First-principles data

Compound, Symmetry, Case, Method, Remark, Result
InNiSn, F-43m, -, PBEsol, -, formation energy from the elements -0.23 eV/atom
Nb8Mo, I4/mmm, -, PBEsol, -, lowest q = 0 optical phonon frequency ν_opt (minus sign if imaginary) 119.9 1/cm
Se4SiZr, I4_1/a, -, SevenNet-l3i5 (machine-learned potential), -, formation energy from the elements -0.68 eV/atom
Ge2S5Se3Sn2, P3m1, external pressure of 2 GPa, HSE12, -, calculated energy gap 0.94 eV
NiO6Y2Zn, C2/m, -, r2SCAN, -, CBM effective mass 1.74 m0
Ni2Si2Zr, I4/mmm, -, HSE06, -, calculated energy gap 0.00 eV
LuFeZn4, F-43m, -, rMS-RPBEl, -, electronic density of states near the Fermi level (within about 0.2 eV) 0.271 states/eV per atom; spin polarisation near the Fermi level -74.27 %; largest on-site spin moment 1.838 μ_B
Cu3Ga2Sn, Amm2, -, PBEsol, -, electronic density of states near the Fermi level (within about 0.2 eV) 0.367 states/eV per atom
FeMgPd6, P4/mmm, under biaxial strain of +2% in the (001) plane, MVS, -, net magnetic moment μ 0.55 μB/atom
GeLi4S6Si, Cm, under biaxial strain of +3% in the (001) plane, HSE06, -, calculated energy gap 2.45 eV
As4BGa2In, R3m, -, PET-OMat-S (machine-learned potential), -, "elastic tensor component C44 33.21 GPa; Poisson's ratio (Hill) 0.269; hardness (Vickers, empirical estimate) 5.237 GPa; longitudinal sound speed in the polycrystalline material 4.610 km s⁻¹; shear sound speed (polycrystalline) 2.591 km s⁻¹; θD^el 303.2 K"
SeSn2Te, Cm, -, LDA, -, harmonic mean of the directional hole effective masses 0.187 m0
Hf3N7Ru4, C2/m, -, rVV10, -, electronic density of states near the Fermi level (within about 0.4 eV) 0.581 states/eV per atom
Co2Fe3, P-3m1, -, LDA, -, electronic density of states near the Fermi level (within about 0.2 eV) 0.837 states/eV per atom; spin polarisation near the Fermi level -43.77 %; largest on-site spin moment 2.592 μ_B
H4O2Pb2SSe, Pc, -, r²SCAN+rVV10, -, harmonic mean of the directional hole effective masses 0.725 m0
BaIn, Cmcm, -, HSE06, doubtful: it relaxed to a cell whose proportions differ from the given one's by over 8%, formation energy from the elements -0.47 eV/atom